DFT results

According to HISS+SOC, the (110) surface of IrPtSi (space group F-43m) (9.9 Å film) has a calculated Eg of 0.00 eV.
According to r2SCAN+D3(BJ), the neutral Fr vacancy (V_{Fr}) in FrCdCl3 (space group #221) (40 atoms per supercell) (remark: doubtful) has a total spin moment per cell of 1 Bohr magnetons.
According to r2SCAN meta-GGA, the neutral N vacancy (V_{N}) in Ta5MoN6 (space group #174) (36 atoms per supercell) has a near-Fermi-level density of states (DOS, window half-width ≈ 0.4 eV) of 0.246 states/eV per atom.
At the GGA-PBEsol level, Co4PtNi2 (space group #8) shows a total magnetic moment per atom of 1.18 Bohr magnetons per atom.
At the GGA-PBEsol level, the (001) Ta4NbGe3 surface (space group #140) (11.4 Å thick film) shows a calculated Eg of 0.00 eV.
At the BEEF-vdW level, a (110) film of Ni4Zn (approx. thickness: 12 Å, orientation: {210} (parent cubic basis), substitution: Cu for outermost Ni) shows a total magnetic moment per atom of 0.18 Bohr magnetons per atom.
At the r2SCAN meta-GGA level, substitutional C on the B site (C_{B}) (site 1 of 2) in Ta2CrB6 (space group #191) (substituted fraction x = 1/24) shows a substitutional energy of 2.98 eV.
According to HSE06 hybrid DFT, substitutional Ga on the Ni site (Ga_{Ni}) in ZrNi2Si2 (space group #139) (substituted fraction x = 1/10) has a substitutional energy of 1.18 eV.
According to PET-MAD-S 1.6+D3(BJ) (machine-learned potential), the neutral P vacancy (V_{P}) in SbP (space group #160) (32-atom cell, Sb-rich growth conditions) has a formation enthalpy of 0.99 eV.
At the GGA-PBEsol level, SrZnO2 (space group #62) shows an enthalpy of formation of -2.18 eV/atom.
At the mBEEF level, substitutional Mo on the Nb site (Mo_{Nb}) in PtNb2Te6 (space group #12) (substituted fraction x = 1/10) (remark: doubtful: it includes the strain energy of another functional's geometry) shows a substitutional energy of 1.08 eV.
According to HSE06 hybrid DFT, P substituting for Se (site 1 of 3) in Nb2W2S5Se3 (space group P1) (1 in 6) (remark: doubtful: it includes the strain energy of another functional's geometry) has a substitutional energy of 1.52 eV.